Relaxed structures from a DFT study of the aqueous equilibrium [Co(C2H3O2)2(H2O)4] + C2H3O2⁻ ⇌ [Co(C2H3O2)3(H2O)3]⁻ + H2O; ligand, in any protonation state: acetate

They can include metastable forms and fragments. Learned potentials proposed many of the starting structures.

A dissolved species (6 C, 1 Co, 15 H and 9 O atoms, charge -1, quartet), relaxed in B3LYP-D4 in a continuum of water:
31
pbc="F F F"
Co -0.63 -0.413 0.323
O 0.348 -0.983 -1.436
C -0.12 -1.185 -2.604
C 0.885 -1.485 -3.696
O -1.351 -1.164 -2.882
H 1.361 -2.456 -3.484
H 1.68 -0.724 -3.693
H 0.409 -1.526 -4.685
O 1.66 -2.031 2.198
C 1.939 -0.822 1.962
C 3.213 -0.231 2.53
O 1.196 -0.041 1.285
H 3.892 -1.012 2.895
H 3.717 0.388 1.774
H 2.946 0.43 3.371
O -0.762 1.568 -0.333
C -1.227 2.597 0.257
C -1.102 3.916 -0.478
O -1.771 2.57 1.395
H -1.569 4.737 0.08
H -1.567 3.829 -1.472
H -0.035 4.14 -0.636
O -2.58 -0.739 -0.617
O -1.662 0.08 2.156
O -0.603 -2.469 0.988
H -2.24 -0.939 -1.543
H -2.984 -1.563 -0.304
H -1.08 -0.014 2.925
H -1.759 1.072 2.001
H 0.276 -2.45 1.481
H -0.479 -3.079 0.245

A dissolved species (6 C, 1 Co, 11 H and 7 O atoms, charge -1, quartet), relaxed in B3LYP-D4 in a continuum of water:
25
pbc="F F F"
Co -0.31 0.248 0.156
O -0.966 -1.698 0.493
C -0.469 -2.198 -0.576
C -0.67 -3.663 -0.859
O 0.157 -1.45 -1.374
H -0.481 -4.255 0.048
H -1.724 -3.823 -1.144
H -0.024 -4.004 -1.678
O -0.426 1.667 -1.367
C -1.698 1.609 -1.498
C -2.371 2.464 -2.538
O -2.354 0.814 -0.772
H -3.448 2.548 -2.347
H -2.222 1.992 -3.523
H -1.909 3.461 -2.574
O 1.668 0.207 0.667
C 2.206 0.557 1.773
C 3.694 0.313 1.905
O 1.572 1.062 2.737
H 4.215 0.651 0.997
H 4.107 0.816 2.788
H 3.864 -0.772 1.997
O -0.866 1.308 1.877
H -1.548 0.888 2.424
H 0.002 1.259 2.388

A dissolved species (6 C, 1 Co, 13 H and 8 O atoms, charge -1, quartet), relaxed in B3LYP-D4 in a continuum of water:
28
pbc="F F F"
Co 0.209 0.065 0.322
O 1.133 -0.273 -1.481
C 1.029 0.405 -2.562
C 1.889 -0.054 -3.721
O 0.274 1.401 -2.7
H 1.706 0.546 -4.622
H 1.687 -1.115 -3.933
H 2.95 0.025 -3.437
O 0.011 0.733 2.417
C 1.061 1.439 2.299
C 1.569 2.247 3.464
O 1.697 1.431 1.199
H 2.123 3.13 3.118
H 0.746 2.543 4.127
H 2.264 1.614 4.042
O -1.307 -1.322 0.316
C -2.548 -1.132 0.067
C -3.446 -2.345 0.196
O -3.039 -0.025 -0.27
H -4.49 -2.102 -0.038
H -3.379 -2.74 1.222
H -3.089 -3.137 -0.481
O -0.993 1.666 -0.381
O 1.452 -1.612 1.046
H 2.097 -1.862 0.365
H -1.86 1.174 -0.421
H -0.642 1.699 -1.314
H 0.897 -2.401 1.16

A dissolved species (6 C, 1 Co, 9 H and 6 O atoms, charge -1, quartet), relaxed in B3LYP-D4 in a continuum of water:
22
pbc="F F F"
Co 0.011 0.006 -0.022
O 0.091 -0.488 -2.12
C 1.354 -0.615 -2.04
C 2.169 -1.022 -3.236
O 1.92 -0.414 -0.918
H 3.093 -0.429 -3.284
H 1.596 -0.914 -4.166
H 2.458 -2.079 -3.115
O -1.969 0.795 0.275
C -1.575 1.94 -0.114
C -2.519 3.11 -0.127
O -0.36 2.083 -0.463
H -2.208 3.859 -0.868
H -2.495 3.58 0.87
H -3.548 2.778 -0.322
O -0.007 -1.895 0.991
C 0.244 -1.311 2.093
C 0.339 -2.093 3.373
O 0.384 -0.047 2.098
H -0.645 -2.057 3.87
H 0.59 -3.144 3.177
H 1.076 -1.64 4.05

A dissolved species (6 C, 1 Co, 15 H and 9 O atoms, charge -1, quartet), relaxed in B3LYP-D4 in a continuum of water:
31
pbc="F F F"
Co 0.222 0.258 0.432
O 0.178 -1.418 1.694
C -0.76 -1.864 2.431
C -0.517 -3.198 3.106
O -1.85 -1.259 2.627
H -0.263 -3.954 2.347
H -1.393 -3.528 3.68
H 0.35 -3.11 3.78
O -0.846 -0.754 -1.069
C -0.394 -1.303 -2.125
C -1.416 -1.889 -3.077
O 0.835 -1.391 -2.404
H -1.933 -2.723 -2.577
H -2.178 -1.131 -3.317
H -0.948 -2.254 -4.001
O 0.327 1.922 -0.854
C 1 2.996 -0.732
C 0.963 3.958 -1.902
O 1.682 3.289 0.289
H 1.508 4.885 -1.683
H 1.413 3.47 -2.782
H -0.082 4.191 -2.158
O -1.66 0.937 1.237
O 2.121 -0.388 -0.365
O 1.311 1.321 1.956
H -1.876 0.134 1.807
H -2.35 0.975 0.557
H 1.767 -0.831 -1.197
H 2.52 -1.094 0.165
H 1.515 2.16 1.436
H 0.753 1.592 2.701

A dissolved species (6 C, 1 Co, 11 H and 7 O atoms, charge -1, quartet), relaxed in B3LYP-D4 in a continuum of water:
25
pbc="F F F"
Co -0.371 0.191 -0.064
O 0.673 1.295 -2.992
C 1.579 0.797 -2.274
C 3 0.739 -2.791
O 1.384 0.325 -1.101
H 3.077 1.15 -3.806
H 3.349 -0.306 -2.786
H 3.656 1.305 -2.112
O -0.14 1.539 1.503
C 0.604 0.787 2.226
C 1.094 1.309 3.551
O 0.897 -0.368 1.818
H 1.787 0.605 4.027
H 0.228 1.474 4.212
H 1.586 2.282 3.407
O -0.972 -1.794 -0.319
C -2.079 -1.667 0.311
C -2.977 -2.864 0.471
O -2.378 -0.545 0.805
H -3.009 -3.447 -0.46
H -2.553 -3.513 1.255
H -3.989 -2.565 0.77
O -1.466 1.229 -1.519
H -2.216 0.743 -1.894
H -0.763 1.299 -2.238

A dissolved species (6 C, 1 Co, 13 H and 8 O atoms, charge -1, quartet), relaxed in B3LYP-D4 in a continuum of water:
28
pbc="F F F"
Co 0.154 -0.092 0.109
O 0.414 -1.305 -1.48
C -0.186 -1.448 -2.606
C 0.37 -2.522 -3.515
O -1.17 -0.761 -2.968
H 0.36 -3.489 -2.989
H -0.206 -2.6 -4.446
H 1.421 -2.29 -3.75
O -1.166 -0.565 1.551
C -2.422 -0.357 1.717
C -3.015 -0.902 2.999
O -3.147 0.254 0.898
H -2.508 -0.436 3.859
H -2.826 -1.985 3.059
H -4.093 -0.709 3.058
O 1.062 1.734 0.209
C 2.195 2.04 0.723
C 2.59 3.498 0.645
O 2.965 1.213 1.276
H 3.591 3.667 1.06
H 1.854 4.1 1.201
H 2.558 3.832 -0.404
O 1.735 -1.073 1.136
O -1.415 1.001 -0.984
H 2.353 -0.284 1.247
H 2.204 -1.709 0.573
H -1.485 0.41 -1.779
H -2.187 0.779 -0.399

A dissolved species (6 C, 1 Co, 9 H and 6 O atoms, charge -1, quartet), relaxed in B3LYP-D4 in a continuum of water:
22
pbc="F F F"
Co -0.124 0.006 0.036
O -1.503 0.531 1.599
C -2.452 -0.008 0.942
C -3.857 0.02 1.472
O -2.195 -0.544 -0.184
H -4.443 -0.821 1.081
H -3.858 0.019 2.571
H -4.329 0.958 1.132
O 0.887 -1.75 0.612
C 1.106 -2.091 -0.598
C 1.87 -3.349 -0.902
O 0.695 -1.331 -1.524
H 1.659 -4.124 -0.153
H 2.947 -3.115 -0.853
H 1.641 -3.714 -1.912
O 1.551 1.315 0.671
C 1.267 2.072 -0.302
C 2.057 3.319 -0.585
O 0.3 1.743 -1.07
H 2.642 3.626 0.291
H 2.749 3.107 -1.417
H 1.389 4.131 -0.907

A dissolved species with 12 outer waters (6 C, 1 Co, 39 H and 21 O atoms, charge -1, quartet), relaxed in B3LYP-D4 in a continuum of water:
67
pbc="F F F"
Co -0.084 -0.041 0.477
O -0.159 -1.44 2.082
C -1.157 -1.872 2.741
C -0.964 -3.091 3.611
O -2.31 -1.351 2.678
H -1.253 -3.974 3.016
H -1.621 -3.05 4.49
H 0.083 -3.212 3.917
O -0.967 -1.436 -0.846
C -0.565 -1.756 -2.014
C -1.541 -2.492 -2.9
O 0.595 -1.492 -2.434
H -1.821 -3.439 -2.415
H -2.459 -1.894 -3.005
H -1.115 -2.698 -3.889
O 0.015 1.368 -1.112
C 0.777 2.379 -1.24
C 0.84 3.032 -2.6
O 1.454 2.856 -0.283
H 1.685 3.728 -2.674
H 0.906 2.265 -3.385
H -0.096 3.59 -2.763
O -1.994 0.72 1.032
O 1.841 -0.732 -0.231
O 0.857 1.341 1.801
H -2.267 0.025 1.686
H -2.68 0.686 0.321
H 1.541 -0.999 -1.143
H 2.219 -1.56 0.165
H 1.104 2.055 1.151
H 0.256 1.741 2.485
O 2.373 -1.795 3.192
H 1.457 -1.652 2.859
H 2.821 -0.928 3.05
O 2.926 -2.993 0.838
H 3.878 -3.031 0.661
H 2.844 -2.654 1.768
O -2.147 1.156 -2.813
H -1.9 0.772 -3.685
H -1.319 1.192 -2.282
O -3.387 -2.233 0.083
H -3.279 -2.013 1.026
H -2.495 -2.025 -0.291
O 0.944 -1.05 -5.073
H 0.871 -1.257 -4.105
H 1.678 -0.421 -5.141
O 3.277 4.876 -0.565
H 2.599 4.161 -0.48
H 3.558 5.052 0.345
O -2.656 0.652 4.585
H -3.548 1.02 4.488
H -2.62 -0.094 3.947
O 3.878 1.115 -0.107
H 3.363 1.938 -0.179
H 3.186 0.421 -0.223
O -3.934 0.392 -0.908
H -3.338 0.54 -1.684
H -3.887 -0.567 -0.706
O 3.396 0.748 2.693
H 3.802 0.83 1.804
H 2.464 1.014 2.509
O -0.725 2.399 3.711
H -1.427 1.78 4.035
H -0.206 2.624 4.497
O -1.513 0.147 -5.322
H -0.606 -0.25 -5.294
H -1.447 0.879 -5.954

A dissolved species with 12 outer waters (6 C, 1 Co, 39 H and 21 O atoms, charge -1, quartet), relaxed in B3LYP-D4 in a continuum of water:
67
pbc="F F F"
Co -0.134 -0.042 0.438
O -0.271 -1.473 1.997
C -1.283 -2.059 2.493
C -1.056 -3.216 3.435
O -2.474 -1.723 2.224
H -1.431 -4.135 2.957
H -1.639 -3.066 4.356
H 0.007 -3.341 3.678
O -0.579 -1.54 -0.987
C 0.168 -2.011 -1.903
C -0.457 -2.922 -2.93
O 1.41 -1.775 -1.967
H -0.338 -3.962 -2.581
H -1.529 -2.717 -3.045
H 0.058 -2.829 -3.895
O -0.016 1.354 -1.147
C 0.53 2.501 -1.157
C 0.572 3.257 -2.461
O 1 3.048 -0.114
H 1.395 3.983 -2.468
H 0.656 2.57 -3.313
H -0.377 3.81 -2.56
O -2.211 0.414 0.712
O 1.973 -0.383 0.202
O 0.439 1.446 1.899
H -2.476 -0.363 1.281
H -2.767 0.355 -0.11
H 1.942 -0.971 -0.602
H 2.291 -0.935 0.959
H 0.735 2.147 1.249
H -0.365 1.822 2.324
O 2.781 0.414 -3.277
H 2.232 -0.305 -2.911
H 3.237 0.78 -2.486
O 2.443 0.796 3.68
H 3.222 1.324 3.448
H 1.74 1.093 3.054
O -3.057 -2.605 -0.531
H -2.143 -2.295 -0.742
H -3.117 -2.444 0.428
O 3.986 1.248 -0.881
H 3.875 2.199 -0.658
H 3.292 0.774 -0.373
O 3.101 -3.15 -3.646
H 2.473 -2.659 -3.063
H 3.724 -2.473 -3.949
O -1.583 0.525 -3.223
H -0.966 0.845 -2.519
H -1.731 1.293 -3.793
O -2.057 2.485 2.458
H -2.317 1.778 1.817
H -2.635 2.384 3.228
O 3.548 3.972 -0.315
H 2.585 3.778 -0.208
H 3.852 4.234 0.567
O 2.403 -1.752 2.541
H 1.422 -1.818 2.475
H 2.538 -0.912 3.037
O -3.695 -0.019 -1.52
H -3.631 -0.977 -1.309
H -3 0.14 -2.203
O -4.59 -3.243 3.079
H -5.328 -2.969 2.516
H -3.827 -2.693 2.776
O -0.933 4.733 1.18
H -1.395 4.014 1.66
H -0.223 4.265 0.698

A dissolved species with 12 outer waters (6 C, 1 Co, 35 H and 19 O atoms, charge -1, quartet), relaxed in B3LYP-D4 in a continuum of water:
61
pbc="F F F"
Co 0.093 0.375 -0.069
O -0.554 -1.48 0.591
C -0.438 -2.119 -0.511
C -0.806 -3.574 -0.569
O -0.043 -1.492 -1.531
H -0.629 -4.06 0.4
H -1.883 -3.641 -0.793
H -0.255 -4.086 -1.368
O -0.4 1.628 -1.669
C -1.655 1.651 -1.449
C -2.583 2.425 -2.335
O -2.096 1.001 -0.453
H -3.411 1.775 -2.654
H -2.059 2.831 -3.209
H -3.019 3.25 -1.75
O 2.121 0.165 -0.129
C 2.926 0.257 0.867
C 4.378 -0.05 0.586
O 2.565 0.602 2.019
H 4.799 0.773 -0.014
H 4.952 -0.146 1.516
H 4.464 -0.968 -0.014
O 0.096 1.587 1.594
H -0.641 1.407 2.243
H 0.953 1.327 2.013
O -1.203 -1.568 3.246
H -1.583 -0.659 3.284
H -1.025 -1.7 2.288
O -1.969 1.078 3.209
H -1.92 1.584 4.057
H -2.754 1.393 2.701
O -3.788 -1.187 -0.924
H -4.585 -1.012 -0.403
H -3.213 -0.411 -0.757
O 3.092 0.213 -2.715
H 2.367 0.664 -3.212
H 2.767 0.164 -1.786
O 3.324 -2.292 -3.709
H 3.28 -1.363 -3.354
H 3.812 -2.22 -4.543
O 0.576 -2.624 -3.936
H 0.306 -2.274 -3.053
H 1.561 -2.573 -3.917
O -1.527 2.301 5.608
H -1.34 3.247 5.516
H -0.644 1.879 5.773
O 0.845 1.013 6.03
H 1.038 0.351 5.312
H 1.61 1.607 6.036
O 1.323 -0.851 4.102
H 0.432 -1.142 3.785
H 1.741 -0.41 3.335
O -0.218 -0.544 -5.488
H 0.158 -0.659 -6.373
H 0.076 -1.345 -4.975
O 1.012 1.474 -4.04
H 0.565 0.78 -4.58
H 0.433 1.596 -3.255
O -3.947 1.769 1.418
H -3.354 1.562 0.658
H -4.123 2.719 1.347

A dissolved species with 12 outer waters (6 C, 1 Co, 35 H and 19 O atoms, charge -1, quartet), relaxed in B3LYP-D4 in a continuum of water:
61
pbc="F F F"
Co -0.579 -0.546 -0.099
O -0.869 -2.564 0.358
C -0.165 -3.023 -0.608
C 0.005 -4.506 -0.763
O 0.358 -2.196 -1.404
H 0.413 -4.925 0.169
H -0.983 -4.965 -0.923
H 0.665 -4.746 -1.605
O -0.885 0.6 -1.829
C -2.127 0.3 -1.964
C -2.921 0.933 -3.066
O -2.625 -0.522 -1.151
H -3.959 0.58 -3.064
H -2.447 0.702 -4.032
H -2.896 2.027 -2.943
O 1.319 -0.138 0.591
C 1.664 0.138 1.79
C 3.131 0.367 2.049
O 0.833 0.232 2.737
H 3.706 -0.502 1.697
H 3.466 1.238 1.464
H 3.328 0.541 3.114
O -1.462 0.491 1.463
H -2.302 0.078 1.83
H -0.751 0.397 2.152
O -3.614 -0.739 2.401
H -3.183 -1.618 2.545
H -4.189 -0.85 1.608
O -5.057 -0.829 0.023
H -5.424 -1.692 -0.223
H -4.245 -0.728 -0.528
O -0.061 -1.953 4.272
H -0.315 -1.564 5.123
H 0.273 -1.197 3.744
O -2.131 -3.044 2.755
H -1.701 -3.034 1.871
H -1.433 -2.688 3.352
O -0.881 3.23 1.253
H -0.217 3.325 1.953
H -1.179 2.296 1.324
O 2.539 2.49 -2.414
H 2.832 1.644 -1.987
H 1.734 2.773 -1.917
O 0.819 0.892 -4.042
H 0.142 0.798 -3.338
H 1.47 1.508 -3.641
O 3.259 0.057 -1.369
H 2.954 -0.533 -2.096
H 2.585 -0.058 -0.661
O 0.087 3.167 -1.353
H -0.165 3.266 -0.406
H -0.321 2.313 -1.607
O 4.504 4.39 -2.18
H 4.759 4.62 -3.085
H 3.797 3.706 -2.284
O 1.409 1.432 5.15
H 0.546 1.748 5.454
H 1.224 1.001 4.283
O 2.123 -1.504 -3.418
H 1.649 -0.704 -3.746
H 1.495 -1.909 -2.781
